Relaxed structures from a DFT study of the reaction H2* → 2 H* on Al/Rh-terminated RhAl(110) precovered with 6.9 Cl per nm²

They can include metastable forms and reference structures, such as a clean host or a free molecule. Learned potentials proposed many of the starting structures, and made any amorphous part.

A slab (Al32Cl7Rh32), relaxed in rev-vdW-DF2 with the first 32 atoms held:
71
Lattice="10.3569 0 0 -3.4523 9.7646 0 0 0 22.5" pbc="T T F"
Rh 0.863 1.221 6
Al 3.452 1.221 6
Rh 6.042 1.221 6
Al 8.631 1.221 6
Al 0 3.662 6
Rh 2.589 3.662 6
Al 5.178 3.662 6
Rh 7.768 3.662 6
Rh -0.863 6.103 6
Al 1.726 6.103 6
Rh 4.315 6.103 6
Al 6.905 6.103 6
Al -1.726 8.544 6
Rh 0.863 8.544 6
Al 3.452 8.544 6
Rh 6.042 8.544 6
Al 0 0 8.114
Rh 2.589 0 8.114
Al 5.178 0 8.114
Rh 7.768 0 8.114
Rh -0.863 2.441 8.114
Al 1.726 2.441 8.114
Rh 4.315 2.441 8.114
Al 6.905 2.441 8.114
Al -1.726 4.882 8.114
Rh 0.863 4.882 8.114
Al 3.452 4.882 8.114
Rh 6.042 4.882 8.114
Rh -2.589 7.324 8.114
Al 0 7.324 8.114
Rh 2.589 7.324 8.114
Al 5.179 7.324 8.114
Rh 0.873 1.216 10.214
Al 3.436 1.214 10.221
Rh 6.027 1.237 10.201
Al 8.635 1.218 10.225
Al 5.18 3.648 10.222
Rh 2.572 3.676 10.222
Rh 7.782 3.651 10.202
Rh -0.869 6.115 10.192
Al 1.728 6.104 10.211
Rh 4.332 6.096 10.194
Al 6.896 6.099 10.222
Al -1.729 8.532 10.239
Rh 0.869 8.545 10.209
Al 3.441 8.55 10.22
Rh 6.038 8.554 10.216
Al 0 3.67 10.25
Rh 4.318 2.371 12.199
Rh 9.424 2.458 12.241
Rh 5.967 4.884 12.207
Rh 7.768 7.234 12.233
Rh 2.558 7.318 12.19
Rh 4.326 9.729 12.2
Rh -0.936 9.756 12.215
Rh 0.829 4.973 12.25
Al 1.662 2.475 12.441
Al -1.709 4.858 12.383
Al 3.486 4.862 12.397
Al 5.163 0.004 12.473
Al 6.884 2.434 12.478
Al -0.02 7.339 12.473
Al 5.144 7.328 12.455
Al 6.897 9.759 12.496
Cl 2.968 2.378 14.338
Cl 2.365 5.651 14.275
Cl -0.386 1.26 14.407
Cl 6.673 3.741 14.384
Cl 6.389 7.422 14.392
Cl -0.378 8.482 14.419
Cl 2.974 9.727 14.4
